formula & symmetry & method & result \\
\hline
Sc4Mg5Zr4 & I4/m & r2SCAN & ω$_p$ 2.30 eV; rms band velocity at the Fermi level 2.32 ×10⁵ m/s; resistivity–mean free path product (ρλ) 24.2 ×10⁻¹⁶ Ω m²; ħω_p,min 1.95 eV; largest principal plasma frequency 2.86 eV; ρλ along the most favorable axis 17.0 ×10⁻¹⁶ Ω m² \\
CaAl2Ge2 & P-3m1 & r2SCAN & real dielectric function ε$_1$(633 nm) 22; imaginary part of the dielectric constant at a wavelength of 633 nm 7.3 \\
V2IrC & R-3m & r2SCAN & calculated E$_g$ (with SOC) 0.00 eV \\
Pd$_4$Ba$_2$As$_3$P & P$\bar{4}$m2 & r2SCAN & Ba-site V$_{zz}$ -1.50 ×10²¹ V/m²; quadrupole asymmetry parameter for barium 0.05; absolute value of the nuclear quadrupole coupling constant of barium 8.56 MHz; highest NQR transition frequency for Ba 4.28 MHz; P-site V$_{zz}$ -5.76 ×10²¹ V/m²; quadrupole asymmetry parameter for phosphorus 0.00 \\
CaCo4O8 & C2/m & r2SCAN+U & largest local spin moment inside an integration sphere 1.02 Bohr magnetons; avg. spin splitting (VBM − 1 eV to VBM) 0.031 eV; average spin splitting within 1 eV above the conduction band minimum 0.038 eV; energy by which the best altermagnetic configuration is favored over the best non-altermagnetic one -0.1 meV per magnetic atom \\
HfTa5Nb4 & P4/mmm & r2SCAN & cell volume per atom 18 Å³/atom \\
CuSc$_2$Ge$_2$ & C2/m & r2SCAN & ρ × λ (worst axis) 34.8 ×10⁻¹⁶ Ω m²; transport spin polarisation 19 % \\
Bi$_2$AuPd$_6$ & C2/m & r2SCAN & ρ × λ (worst axis) 22.4 ×10⁻¹⁶ Ω m² \\
ordered Ba$_{0.8}$Sr$_{0.2}$F$_2$ & I4/m & r2SCAN & bulk modulus B 63 GPa \\
GaCo$_6$V & P4/mmm & r2SCAN & E$_f$ 0.0 eV atom⁻¹ \\
Hf$_3$C$_2$N & P$\bar{3}$m1 & r2SCAN & C$_{11}$ 527 GPa; C$_{12}$ 122 GPa; C$_{13}$ 123 GPa; C$_{33}$ 514 GPa; C$_{44}$ 202 GPa; C$_{14}$ 3.3 GPa \\
Cs2AlU3O12 & R-3m & r2SCAN & NN Al–O separation 1.90 angstrom; NN U–O separation 1.95 angstrom; NN Cs–O separation 3.29 angstrom \\
CaN$_2$H$_{14}$B$_2$ & Pbcn & r2SCAN+rVV10 & average Ca Bader charge 1.61 e; average B Bader charge 1.77 e; average N Bader charge -1.20 e; average H Bader charge -0.20 e \\
IrCoV$_2$Si$_2$ & Pm & r2SCAN & magnetization M 0.0 Bohr magnetons per atom \\
ordered BBr$_2$Cl & Pm & HSE06 & calculated band-gap energy 4.8 eV \\
UICl2 & Cmcm & r2SCAN+rVV10 & m$_e$* along a 1.0 m₀; electron m* (∥ b) 1.3 m₀; electron effective mass along c 1.8 m₀ \\